| compound | space group | functional | energy relative to the P6/mmm structure [meV/atom] |
|---|---|---|---|
| face-centered cubic Ti | - | GFN1-xTB (tight binding) | -164.8 |
| WS3 | P4/ncc | DFT-PBEsol | -271.8 |